Simulation summary

At the DFT-HSE06 level, CaCl2 (P42/mnm) shows a calculated energy band gap of 6.84 eV. As measured, CaCl2 (Pnnm) has a band gap of 10.5 eV (single crystal, XPS and quantum yield).

According to DFT-HSE06, NaCaSb (P-62m, hexagonal) has a calculated energy band gap of 1.51 eV.

At the DFT-r2SCAN level, Zr6RuBi2 (P-62m, hexagonal) shows a calculated energy band gap of 0.00 eV.

At the DFT-HSE06 level, CeThO4 (P4/mmm) shows a calculated energy band gap of 3.25 eV.

According to DFT-HSE06, Bi2CdZrO6 (R3, rhombohedral) has a calculated energy band gap of 4.24 eV.

At the DFT-HSE06 level, NiP8 (C2/m) shows a calculated energy band gap of 0.79 eV.

According to DFT-r2SCAN, NbPtSn (P63mc, hexagonal) has a calculated energy band gap of 0.00 eV.

At the DFT-HSE06 level, RbAs4O6Br (P6/mmm, hexagonal) shows a calculated energy band gap of 4.33 eV.